| compound | space group | case | functional | remark | result |
|---|---|---|---|---|---|
| NbSi₂ | P6₂22 | freestanding nanowire (growth direction [0001], diameter 1.01 nm), 36 atoms per repeat, as Nb12Si24, 300 K, current along the wire | RPBE on rescaled r²SCAN geometries | not checked against measurements; partly reconstructed from the ideal cut; functionals differ widely on its moments; its moments gain little, and may vanish with more k-points | ballistic conductance (Fermi level shifted by -0.2 eV) 2.69 G₀; ballistic conductance (Fermi level shifted by -0.1 eV) 2.48 G₀; ballistic conductance (Fermi level shifted by +0.1 eV) 3.82 G₀; ballistic conductance (Fermi level shifted by +0.2 eV) 3.20 G₀ |
| ordered GeSe₀.₂₅S₀.₇₅ | P1̄ | Ptᵢ, an ordered alloy, with the pure elements as reservoirs | HSE06 | a lower state may be missing; a hybrid suits this metal reservoir poorly; not checked against measurements | formation energy with Fermi level in mid gap 0.14 eV; most stable charge with Fermi level in mid gap 0.00 e; formation energy with Fermi level at valence band top (charge +2) -0.74 eV; formation energy with Fermi level at valence band top (charge 0) 0.14 eV |
| amorphous mixed oxide of indium, gallium and zinc in the atomic proportions 2:1:2 | - | In atom (bonded to 4 O; 2.99 Å from the defect) at interstitial H (charge -1; as H on metal; nearest metals Zn at 1.6 Å, Ga at 2.9 Å, In at 3.0 Å, Zn at 3.0 Å and In at 3.5 Å) | LAK on r²SCAN geometries | such values missed their lab check, which had only other elements; a learned potential made the glass; usually not the lowest form at this charge | quadrupole coupling C_Q of ¹¹⁵In -307 MHz |
| gas-phase abstraction Ru(MeCp)2 + H → Ru(cyclo[C(CH2)CHCHCHCH])(MeCp) + H2 | - | - | transition-state theory with Eckart tunneling on PW6B95-D3(BJ)//ωB97X-D3(BJ) | not checked against measurements | log10 of the rate constant in cm³ molecule⁻¹ s⁻¹ (100 °C, high-pressure limit) -13.1; log10 of the rate constant in cm³ molecule⁻¹ s⁻¹ (200 °C, high-pressure limit) -12.5; log10 of the rate constant in cm³ molecule⁻¹ s⁻¹ (300 °C, high-pressure limit) -12.1; log10 of the rate constant in cm³ molecule⁻¹ s⁻¹ (400 °C, high-pressure limit) -11.7 |
| CH₃CH(CH₃)NCH₂* → CH₃CH(CH₃)NCH* + H* on the Ni/Si-terminated NiSi(010) surface (lattice parameters b < a < c) | - | - | harmonic transition-state theory on rev-vdW-DF2 | this method missed its lab check on barriers | log10 of the forward rate constant in s⁻¹ (200 °C) 3.9; log10 of the forward rate constant in s⁻¹ (300 °C) 5.5; log10 of the forward rate constant in s⁻¹ (400 °C) 6.7; log10 of the backward rate constant in s⁻¹ (300 °C, per site at unit coverages) 6.3; log10 of the reaction probability per collision from the gas (300 °C) 0.0 |
| amorphous mixed oxide of indium, gallium and zinc in the atomic proportions 5:1:3 | - | O atom (bonded to 2 In and 2 Zn; 3.03 Å from the defect) at an O vacancy holding one H (charge +1; as H on metal; the missing O was bonded to 2 In and 2 Zn; nearest metals Zn at 1.9 Å, Zn at 2.0 Å, In at 2.2 Å, In at 2.4 Å and Ga at 3.3 Å) | HSE06 on r²SCAN geometries | such values missed their lab check; a learned potential made the glass | quadrupole coupling C_Q of ¹⁷O 2.71 MHz |
| monoclinic HfO₂ | - | Hᵢ–Ta_Hf complex, charge +1, spin 1/2, about C1 symmetry, nucleus: Ta with 7 O at 2.06 to 2.19 Å and 1 H at 2.35 Å, part of the defect and with the most spin | HSE06 | this charge is never the stable one | net spin on the atom (in its Voronoi cell) 0.685 electrons; net s spin on the atom (in its PAW sphere) 0.080 electrons; net p spin on the atom (in its PAW sphere) 0.002 electrons; net d spin on the atom (in its PAW sphere) 0.681 electrons; net f spin on the atom (in its PAW sphere) 0.001 electrons |
| Ge- and Sn-codoped o-ZrO₂ (Pca2₁), Ge at 6.25% and Sn at 6.25% of the cation sublattice | - | stress-free, one quasi-random Zr28Ge2Sn2O64 cell, uniform polarization reversal through the tetragonal structure | r²SCAN+rVV10 | this method missed its lab check; the path passes a structure below both polar states; real films switch at far lower fields | intrinsic coercive field from the path's steepest slope (forward) 11.7 MV/cm; intrinsic coercive field from the path's steepest slope (backward) 8.0 MV/cm |
| bare wurtzite ZnO(10-10) | - | N atom (in C2H6N; bonded to 2 C, and to 2 Zn of the surface) of the adsorbed product of the step ZrCp(NMe2)3 → Zr(C5H5)(NMe2)2* + NMe2*, coverage 0.75 per nm² | PBEsol ΔSCF on r²SCAN+rVV10 geometries | its lab check passed, but had no case like this; the product may have lower forms | core-level N 1s binding energy (from the vacuum level of the adsorbate-free surface, calibrated to one measured line) 403.07 eV |
| hydroxylated α-cristobalite SiO₂(101) (single silanols, 4.9 OH/nm²) | - | surface O atom (bonded to Si, and to V of the adsorbate; 0.3 Å below the adsorbate-free surface's top heavy atom) beside the adsorbed product of the step O-VO(OiPr)2* + H → O-VO(OiPr)* + iPrOH (earlier: VO(OiPr)3 binds at O-H and loses OiPr as iPrOH), coverage 0.61 per nm² | HSE06 ΔSCF on r²SCAN+rVV10 geometries | its lab check passed, but had no case like this; the product may have lower forms | core-level O 1s binding energy (from the vacuum level of the adsorbate-free surface, calibrated to one measured line) 536.46 eV; core-level O 1s binding-energy shift (relative to the substrate's own line) -1.49 eV |
| Ti₂AlN | P6₃/mmc | Gaᵢ diffusion | r2SCAN | - | magnetic moment of Ga (at the transition state) 0 μB; relaxation volume (at the transition state) 11.4 Å³; shortest Ga-Al distance (at the transition state) 2.30 Å; shortest Ga-Ti distance (at the transition state) 2.60 Å |
| a single Hf adatom at a B step (with a triangular microfacet) of Ru(0001) | - | - | r²SCAN+rVV10 | this method missed its lab check on barriers; the program warned about an electronic state; the slab's magnetism may be an artefact | hopping barrier on the upper terrace 0.389 eV; barrier for descending the step by a hop, from its upper edge 1.087 eV; barrier for descending the step by exchange, from its upper edge 0.623 eV; Ehrlich-Schwoebel barrier by exchange (descent saddle less terrace saddle) 0.514 eV |
| clean iridium (111) surface | - | ordered monolayer of the thiol C10H5F17S (R-SH → RS* + ½ H2, R = 1H,1H,2H,2H-perfluorodecyl), 3.14 molecules per nm², 2 per cell | rev-vdW-DF2 | this kind of calculation missed its lab check; such changes were mostly too negative | change in work function on coating -0.48 eV |
| monoclinic ZrO₂ | P2₁/c | Nᵢ, net spin 0 μB at charge -1 and 1 μB at charge -2 | HISS | a lower electronic state was found; one charge is never the lowest (negative U); one vibration describes it poorly; from an extrapolated curve; such values missed their lab check | Huang Rhys factor (charge -2, from the geometry of charge -1) 100 |
| cubic Y₂O₃ | Ia3̄ | V_O–Zr_Y complex, charge 0, spin 1/2, on the Y site with 6 O at a mean 2.28 Å, about C1 symmetry, nucleus: O with 1 Zr at 2.14 Å and 3 Y at 2.24 to 2.30 Å, 2.14 Å from the atom with the most spin | DD-PBE0 on HSE06 geometries | - | isotropic ¹⁷O hyperfine coupling a -4.57 MHz; axial ¹⁷O hyperfine coupling b (A∥ = a + 2b) -3.93 MHz; net spin on the atom (in its Voronoi cell) 0.056 electrons |
| Rh in place of one Ti atom 0.8 Å below the Si/Ti-terminated TiSi(210) surface | - | axes b < c < a | rev-vdW-DF2 | - | height of Rh above the clean surface's top atoms -1.01 Å; displacement of Rh from the lattice site 0.17 Å; distance from Rh to the nearest Si 2.35 Å; Bader charge of Rh -0.78 e; largest displacement of a host atom 0.10 Å |